Q: What does rev-vdW-DF2//r²SCAN+rVV10 give for the reaction [C5H4N]* + Mo(PhEt)2 → [C5H4N]Mo(PhEt)* + PhEt (Mo(PhEt)2 = bis(ethylbenzene)molybdenum) at a full inhibitor layer of pyridine (bound by pyridine → C5H4N* + ½ H2; 4.7 per nm²) on bare W(110) (1.48 nm² cell) (remark: not checked against measurements; a structure isn't fully relaxed; from a constrained structure, not a true saddle)?
A: The transition-state energy referenced to the reactants at infinite separation is 4.43 eV.

Task: estimate the optB88-vdW//r²SCAN+rVV10 result for the reaction O-[C3H9Si]* + Hf(NO3)4 → O-Hf(NO3)3* + [C3H9Si]NO3 at a full inhibitor layer of (dimethylamino)trimethylsilane (bound by SiMe3(NMe2) + H* → SiC3H9* + C2H7N; 2.8 per nm²) on amorphous SiO2 film surface with an areal OH density of 4.1/nm² (1.45 nm² cell) (remark: not checked against measurements; one patch of a glass that a learned potential made; the slab has a lower form).
Answer: transition-state energy referenced to the reactants at infinite separation 1.02 eV, ΔE‡ (from the adsorbed state) 1.95 eV, reaction energy with the products still adsorbed, referenced to the separated reactants 0.28 eV and reaction energy from the separated reactants to the separated products 0.10 eV

Q: What does rev-vdW-DF2//r²SCAN+rVV10 give for the reaction RuCpEt(CO)2 → Ru(C5H5)Et(CO)* + CO* (RuCpEt(CO)2 = dicarbonyl(cyclopentadienyl)(ethyl)ruthenium) at a full inhibitor layer of butanethiol (bound by BuSH → C4H9S* + ½ H2; 5.7 per nm²) on clean (0001) surface of ruthenium (1.57 nm² cell) (remark: not checked against measurements; a structure isn't fully relaxed; a surface atom is drawn up, over an unknown barrier; from a constrained structure, not a true saddle; the inhibitors move aside, over an unknown barrier)?
A: The transition-state energy referenced to the reactants at infinite separation is 5.36 eV, the ΔE‡ (from the adsorbed state) is 5.66 eV and the change in transition-state energy on inhibition, inhibited minus uninhibited, most favourable site on each surface is 8.01 eV.

Task: estimate the rev-vdW-DF2//r²SCAN+rVV10 result for the reaction [C6H6N]* + Hf(NMe2)4 → NMe2* + [C6H6N]Hf(NMe2)3 (Hf(NMe2)4 = tetrakis(dimethylamido)hafnium) at a full inhibitor layer of aniline (bound by aniline → C6H6N* + ½ H2; 4.5 per nm²) on bare (100) face of TiN (1.78 nm² cell) (remark: not checked against measurements; from a constrained structure, not a true saddle).
Answer: transition-state energy referenced to the reactants at infinite separation 3.95 eV

Task: estimate the rev-vdW-DF2//r²SCAN+rVV10 result for the reaction SiMe2(nBu)(NMe2) → SiMe2(nBu)* + NMe2* (SiMe2(nBu)(NMe2) = butyl(dimethylamino)dimethylsilane) on amorphous HfO2 film surface with an areal OH density of 6.7/nm² (1.19 nm² cell) (remark: r2SCAN+rVV10 missed its lab check on barriers; a lower path may exist; one patch of a glass that a learned potential made).
Answer: transition-state energy referenced to the reactants at infinite separation 0.58 eV

Task: estimate the rev-vdW-DF2//r²SCAN+rVV10 result for the reaction N-H* + Ru(EtCp)2 → N-Ru(EtCp)* + EtCpH (Ru(EtCp)2 = bis(ethylcyclopentadienyl)ruthenium) at a full inhibitor layer of acetylacetone (enol) (bound by Hacac + NH2* → C5H7O2* + NH3; 3.4 per nm²), less one molecule per cell, on NH2/NH-terminated amorphous Si3N4 (4.3 NH2/nm², 4.3 NH/nm²) (1.16 nm² cell) (remark: not checked against measurements; its edge-sharing tetrahedra may be unusually reactive; one patch of a glass that a learned potential made; the slab has a lower form).
Answer: transition-state energy referenced to the reactants at infinite separation 2.62 eV, ΔE‡ (from the adsorbed state) 3.38 eV, change in transition-state energy on inhibition, inhibited minus uninhibited, most favourable site on each surface 1.00 eV, reaction energy with the products still adsorbed, referenced to the separated reactants 1.92 eV and reaction energy from the separated reactants to the separated products 2.53 eV

Task: estimate the r²SCAN+rVV10 result for the reaction O-H* + Ru(EtCp)2 → O-Ru(EtCp)* + EtCpH (Ru(EtCp)2 = bis(ethylcyclopentadienyl)ruthenium) on amorphous InGaZnO4 film surface with an areal OH density of 6.9/nm² (1.16 nm² cell) (remark: this method missed its lab check on barriers; one patch of a glass that a learned potential made; the slab has a lower form).
Answer: transition-state energy referenced to the reactants at infinite separation 0.62 eV

Task: estimate the r²SCAN on r²SCAN+rVV10 geometries result for the reaction Si-OH + NH3 → Si-NH2 + H2O of one molecule with one Si-OH bond in a-SiO2 with OH:Si = 1:6 (Si36O75H6 cell) (at one 1.62 Å bond picked for a low product, with the attacked Si bonded to 4 O, and the leaving O to 1 H and 1 Si at an angle of 114° to the bond) (remark: barely checked against measurements; the glass is a bond-switching model; probably about 0.2 eV too low, to judge by coupled cluster on molecules; the highest of 2 saddles).
Answer: reaction barrier measured from the free molecule and the empty glass 1.39 eV

Q: What does r²SCAN+rVV10 give for the reaction O-[C2H5]* + MoO2Cl2 → O-MoO2Cl* + [C2H5]Cl at a full inhibitor layer of iodoethane (bound by EtI + H* → C2H5* + HI; 4.5 per nm²) on amorphous Al2O3 film surface with an areal OH density of 7.2/nm² (1.11 nm² cell) (remark: not checked against measurements; from a constrained structure, not a true saddle; one patch of a glass that a learned potential made; the slab has a lower form)?
A: The transition-state energy referenced to the reactants at infinite separation is 0.52 eV and the ΔE‡ (from the adsorbed state) is 1.52 eV.

Task: estimate the optB88-vdW//r²SCAN+rVV10 result for the reaction Hf(NMe2)4 → C8H23HfN4* + H* (by C-H scission; Hf(NMe2)4 = tetrakis(dimethylamido)hafnium) at a full inhibitor layer of butylphosphonic acid (bound by BuPO3H2 → PC4H10O3* + H*; 3.8 per nm²) on bare TiSi2(001) in the C54 phase (1.57 nm² cell) (remark: not checked against measurements; an unconfirmed saddle; the slab has a lower form).
Answer: transition-state energy referenced to the reactants at infinite separation 0.50 eV, ΔE‡ (from the adsorbed state) 1.64 eV and change in transition-state energy on inhibition, inhibited minus uninhibited, most favourable site on each surface 2.81 eV

Q: What does optB88-vdW//r²SCAN+rVV10 give for the reaction MoO2Cl2 → MoO2Cl* + Cl* at a full inhibitor layer of hexamethyldisilazane (bound by SiMe3(NHSiMe3) → SiC3H10N* + SiC3H9*; 1.3 per nm²) on bare Mo(110) (1.54 nm² cell) (remark: not checked against measurements; an unconfirmed saddle; the inhibitors move aside, over an unknown barrier)?
A: The transition-state energy referenced to the reactants at infinite separation is -3.42 eV.

Task: estimate the rev-vdW-DF2//r²SCAN+rVV10 result for the reaction O-H* + HfCl4 → O-HfCl3* + HCl at a full inhibitor layer of (dimethylamino)trimethylsilane (bound by SiMe3(NMe2) + H* → SiC3H9* + C2H7N; 3.0 per nm²) on hydroxylated m-ZrO2(-111), bridging OH coverage 4.5 nm⁻² (1.33 nm² cell) (remark: not checked against measurements; a higher saddle may lie on the way; from a constrained structure, not a true saddle; the true top may be higher).
Answer: transition-state energy referenced to the reactants at infinite separation 1.05 eV, ΔE‡ (from the adsorbed state) 1.35 eV and change in transition-state energy on inhibition, inhibited minus uninhibited, most favourable site on each surface 3.01 eV

Q: What does PBE0-D3(BJ) on r²SCAN+rVV10 geometries give for the reaction Si-N + H2O → Si-OH + H-N of one molecule with one Si-N bond in hydrogenated amorphous silicon nitride (SiN:H) with 20% H (modelled as Si44N62H26) (at one 1.79 Å bond picked for a low transition state and for a low product, with the attacked Si bonded to 1 H and 3 N, and the leaving N to 1 H and 2 Si at angles of 109° and 136° to the bond) (remark: barely checked against measurements; the glass is a bond-switching model; probably about 0.2 eV too low, to judge by coupled cluster on molecules; includes a lasting rearrangement of the glass)?
A: The reaction barrier measured from the free molecule and the empty glass is -0.04 eV.

Q: What does rev-vdW-DF2//r²SCAN+rVV10 give for the reaction HfCl4 → HfCl3* + Cl* at a full inhibitor layer of CF3COOH (bound by CF3COOH → C2O2F3* + ½ H2; 6.1 per nm²) on bare Cu(111) (1.48 nm² cell) (remark: not checked against measurements; the inhibitors move aside, over an unknown barrier; the top may be a constrained point on the way into the layer)?
A: The transition-state energy referenced to the reactants at infinite separation is 1.88 eV, the ΔE‡ (from the adsorbed state) is 2.17 eV and the change in transition-state energy on inhibition, inhibited minus uninhibited, most favourable site on each surface is 2.52 eV.

Task: estimate the rev-vdW-DF2 on r²SCAN+rVV10 geometries result for the reaction C=C + H2O → C(OH)-CH of one molecule with one C=C bond in a-C:H with 36 at.% H (modeled as C96H54) (at one 1.33 Å bond picked as typical, with the attacked C bonded to 3 C, and the double bond's other C to 3 C at angles of 108° and 125° to the bond) (remark: barely checked against measurements; the glass is a bond-switching model; probably about 0.2 eV too low, to judge by coupled cluster on molecules; the highest of 2 saddles).
Answer: reaction barrier measured from the free molecule and the empty glass 2.50 eV and activation barrier ΔE‡ referenced to the molecule's most stable precursor state at the bond 2.56 eV

Q: What does HSE06-D3(BJ)//r²SCAN+rVV10 give for the reaction O-H* + MoO2Br2 → O-MoOBr2(OH)* on amorphous Ta2O5 film surface with an areal OH density of 4.7/nm² (1.27 nm² cell) (remark: r2SCAN+rVV10 missed its lab check on barriers; a higher saddle may lie on the way; one patch of a glass that a learned potential made; other bonds change too; the slab has a lower form)?
A: The transition-state energy referenced to the reactants at infinite separation is -1.48 eV.

Task: estimate the r²SCAN+rVV10 result for the reaction MoOF4 → MoF4* + O* on clean (0001) surface of cobalt (0.84 nm² cell) (remark: this method missed its lab check on barriers; a higher saddle may lie on the way; a lower path may exist; a structure isn't fully relaxed).
Answer: transition-state energy referenced to the reactants at infinite separation -1.05 eV

Task: estimate the r²SCAN on r²SCAN+rVV10 geometries result for the reaction Si-CH3 + HCl → Si-Cl + CH4 of one molecule with one Si-CH3 bond in amorphous porous organosilicate (SiCOH) with a 2:3 molar ratio of methyl groups to silicon (Si27C18O45H54 structural model) (at one 1.84 Å bond picked for a low transition state, with the attacked Si bonded to O at 1.61, O at 1.63, O at 1.63 and C at 1.84 Å, and the leaving C to 3 H and 1 Si at angles of 111°, 111° and 112° to the bond) (remark: barely checked against measurements; the glass is a bond-switching model; probably about 0.2 eV too low, to judge by coupled cluster on molecules).
Answer: reaction barrier measured from the free molecule and the empty glass 1.60 eV and activation barrier ΔE‡ referenced to the molecule's most stable precursor state at the bond 1.85 eV

Task: estimate the r²SCAN+rVV10 result for the reaction Ru(tmm)(CO)3 → Ru(tmm)(CO)2* + CO (Ru(tmm)(CO)3 = tricarbonyl(trimethylenemethane)ruthenium) at a full inhibitor layer of 3-hexyne (bound by hexyne + H* → C6H11*; 2.7 per nm²), less one molecule per cell, on amorphous TiO2 film surface with an areal OH density of 4.1/nm² (1.46 nm² cell) (remark: not checked against measurements; an unconfirmed saddle; one patch of a glass that a learned potential made).
Answer: transition-state energy referenced to the reactants at infinite separation 0.94 eV, ΔE‡ (from the adsorbed state) 1.66 eV and change in transition-state energy on inhibition, inhibited minus uninhibited, most favourable site on each surface -0.04 eV